optB86b-vdW gives CaZn5S4Se2 (space group P3m1) a mean electron mass of 0.17 m_e.
r²SCAN gives Hg2Cd4S3Se3 (space group P3m1) a mean electron mass of 0.06 m_e.
HISS gives Ca6Si2SO (space group C2/m) a mean electron mass of 0.25 m_e.
LDA+U predicts that Cu2MgTiS2Se2 (space group Fmm2) (remark: doubtful) has a mean electron mass of 1.05 m_e.
LDA predicts that InGaMgO4 (space group Imma) has a mean electron mass of 0.26 m_e.
HSE06 gives MnHfF6 (space group P-1) (remark: doubtful) a mean electron mass of 0.61 m_e.
PBEsol gives BaSrLa4Mg2O10 (space group I422) a mean electron mass of 0.84 m_e.
LDA predicts that Ca2TaN3 (space group C2/c) has a mean electron mass of 0.46 m_e.
SCAN predicts that GaAsO3 (space group R3m) has a mean electron mass of 0.37 m_e.
MGGAC gives SrPbMgO2ICl (space group Cm) a mean electron mass of 0.66 m_e.
r²SCAN gives KBrF2 (space group P63/mmc) a mean electron mass of 1.08 m_e.
HSE12s predicts that Pb5SSe2Te2 (space group R3m) (remark: doubtful) has a mean electron mass of 0.15 m_e.
r²SCAN gives BeMg3TeS3 (space group R3m) a mean electron mass of 0.37 m_e.
AM05+U gives CdSbO2I (space group P21/m) a mean electron mass of 0.47 m_e.
TM gives Fr2K4I4BrCl (space group Cm) a mean electron mass of 0.38 m_e.
HSE06 gives CaGeF6 (space group Fm-3m) a mean electron mass of 0.63 m_e.
PBEsol predicts that calcium gallate (CaGa2O4) (space group P21/m) has a mean electron mass of 0.33 m_e.
OFR2 predicts that osmium tetraphosphide (OsP4) (space group C2221) has a mean electron mass of 0.35 m_e.
GLLB-SC predicts that SrCa2N2 (space group P-3m1) has a mean electron mass of 0.30 m_e.
PBEsol predicts that FrGaO2 (space group I-42d) has a mean electron mass of 0.26 m_e.
HLE17 gives ordered Sn0.2Si0.8C (space group I-4) (remark: doubtful) a mean electron mass of 0.35 m_e.
PBEsol predicts that Lu2PdZnO6 (space group R-3) has a mean electron mass of 2.63 m_e.
PBEsol predicts that MgHgCd2Te4 (space group Cm) has a mean electron mass of 0.05 m_e.
BEEF-vdW gives ScAuTe2 (space group R-3m) a mean electron mass of 0.26 m_e.
r²SCAN+D3(BJ)+SOC predicts that BeHgZn2S4 (space group R3m) has a mean electron mass of 0.20 m_e.
rVV10 gives Bi4Te4I3Cl (space group Cm) a mean electron mass of 0.25 m_e.
LDA gives Na2HOBr (space group P21/m) a mean electron mass of 0.34 m_e.
PBEsol gives TlRbSe (space group F-43m) a mean electron mass of 0.53 m_e.
GLLB-SC gives GaB3N4 (space group P-43m) a mean electron mass of 0.50 m_e.
mTASK predicts that CaMg2NBi (space group P4/mmm) has a mean electron mass of 0.09 m_e.
r²SCAN gives Na2Li2Zn2Se3S (space group Cm) a mean electron mass of 0.19 m_e.
PBEsol predicts that sodium potassium niobate (KNaNb2O6) (space group R3m) has a mean electron mass of 0.67 m_e.